Simulation summary

Tl3MnCr2S6 [C2/m] by DFT-r2SCAN -> number of 6s electrons per thallium atom in filled states 1.8, normalized first moment of the occupied Tl 6s projected density of states about E_F -5.27 eV, number of 6p electrons per thallium atom in filled states 1.0, number of 3d electrons per manganese atom in filled states 5.2, normalized first moment of the occupied Mn 3d projected density of states about E_F -3.51 eV, number of 3d electrons per chromium atom in filled states 4.7
Sc4Mg5Pd2 [#10] by DFT-r2SCAN -> number of 3d electrons per scandium atom in filled states 2.0, normalized first moment of the occupied Sc 3d projected density of states about E_F -1.50 eV, number of 4d electrons per palladium atom in filled states 9.3, normalized first moment of the occupied Pd 4d projected density of states about E_F -3.88 eV
Y10Bi3Te3 [#189] by r2SCAN+rVV10 -> number of 5s electrons per tellurium atom in filled states 1.6, normalized first moment of the occupied Te 5s projected density of states about E_F -12.84 eV, number of 5p electrons per tellurium atom in filled states 4.3, normalized first moment of the occupied Te 5p projected density of states about E_F -4.65 eV
Tm10S19 [#86] by DFT-r2SCAN -> number of 5d electrons per thulium atom in filled states 1.9, number of 3p electrons per sulfur atom in filled states 4.6, centre of gravity of the occupied S 3p states with respect to the top of the valence band -3.22 eV
Na2CeCl6 [#148] by r2SCAN+rVV10 -> number of 5d electrons per cerium atom in filled states 2.0, number of 4f electrons per cerium atom in filled states 1.0, centre of gravity of the occupied Ce 4f states with respect to the top of the valence band -0.51 eV, number of 3p electrons per chlorine atom in filled states 5.4, centre of gravity of the occupied Cl 3p states with respect to the top of the valence band -0.89 eV
Sc3RhPd2 [#123] by DFT-r2SCAN -> number of 3d electrons per scandium atom in filled states 1.7, normalized first moment of the occupied Sc 3d projected density of states about E_F -2.61 eV, number of 4d electrons per rhodium atom in filled states 8.4, normalized first moment of the occupied Rh 4d projected density of states about E_F -3.01 eV, number of 4d electrons per palladium atom in filled states 9.3, normalized first moment of the occupied Pd 4d projected density of states about E_F -3.74 eV
C10H6CdN10O6 [#15] by r2SCAN+rVV10 -> number of 2p electrons per nitrogen atom in filled states 3.0, centre of gravity of the occupied N 2p states with respect to the top of the valence band -5.00 eV, number of 1s electrons per hydrogen atom in filled states 0.7, centre of gravity of the occupied H 1s states with respect to the top of the valence band -6.18 eV
Hf4Ti2Al3N3 [#15] by DFT-r2SCAN -> number of 2p electrons per nitrogen atom in filled states 4.0, normalized first moment of the occupied N 2p projected density of states about E_F -5.66 eV
Cs3La2BiTe6 [#12] by r2SCAN+rVV10 -> number of 5p electrons per cesium atom in filled states 6.0, centre of gravity of the occupied Cs 5p states with respect to the top of the valence band -8.20 eV, number of 5d electrons per lanthanum atom in filled states 1.8, number of 4f electrons per lanthanum atom in filled states 0.2, centre of gravity of the occupied La 4f states with respect to the top of the valence band -0.47 eV, number of 6s electrons per bismuth atom in filled states 2.0
YCo3Ga2 [Cmmm] by DFT-r2SCAN -> number of 4p electrons per gallium atom in filled states 2.5, normalized first moment of the occupied Ga 4p projected density of states about E_F -3.29 eV
ScMo5 [#65] by DFT-r2SCAN -> number of 3d electrons per scandium atom in filled states 1.9, normalized first moment of the occupied Sc 3d projected density of states about E_F -1.84 eV, number of 4d electrons per molybdenum atom in filled states 5.2, normalized first moment of the occupied Mo 4d projected density of states about E_F -2.29 eV
C2H3N3S [#14] by r2SCAN+rVV10 -> number of 2p electrons per carbon atom in filled states 2.4, centre of gravity of the occupied C 2p states with respect to the top of the valence band -5.76 eV, number of 1s electrons per hydrogen atom in filled states 0.6, centre of gravity of the occupied H 1s states with respect to the top of the valence band -7.71 eV, number of 2p electrons per nitrogen atom in filled states 3.7, centre of gravity of the occupied N 2p states with respect to the top of the valence band -4.66 eV
Fe3Co4Ge [P4/mmm] by DFT-r2SCAN -> number of 4p electrons per germanium atom in filled states 3.4, normalized first moment of the occupied Ge 4p projected density of states about E_F -4.96 eV
Hf9Re4Si [#194] by DFT-r2SCAN -> number of 5d electrons per hafnium atom in filled states 3.0, normalized first moment of the occupied Hf 5d projected density of states about E_F -2.11 eV, number of 5d electrons per rhenium atom in filled states 5.9, normalized first moment of the occupied Re 5d projected density of states about E_F -2.84 eV, number of 3p electrons per silicon atom in filled states 3.2, normalized first moment of the occupied Si 3p projected density of states about E_F -3.26 eV
BaNi2In5 [#71] by DFT-r2SCAN -> number of 5p electrons per barium atom in filled states 5.9, normalized first moment of the occupied Ba 5p projected density of states about E_F -13.69 eV, number of 3d electrons per nickel atom in filled states 9.0, normalized first moment of the occupied Ni 3d projected density of states about E_F -1.65 eV, number of 5s electrons per indium atom in filled states 1.2, normalized first moment of the occupied In 5s projected density of states about E_F -5.54 eV
Bi2HfF11 [#72] by DFT-r2SCAN -> number of 6s electrons per bismuth atom in filled states 1.7, normalized first moment of the occupied Bi 6s projected density of states about E_F -7.39 eV, number of 6p electrons per bismuth atom in filled states 0.9, normalized first moment of the occupied Bi 6p projected density of states about E_F -4.78 eV, number of 5d electrons per hafnium atom in filled states 1.4, normalized first moment of the occupied Hf 5d projected density of states about E_F -4.22 eV